DFT results

an SnS-type monolayer of GeS, at +1% biaxial strain, relaxed from a polar start
functional: r²SCAN
remark: not checked against measurements
2D stress σ along the armchair direction (σ > 0 for tension): 0.31 N/m
zigzag-direction 2D stress (positive in tension): 0.66 N/m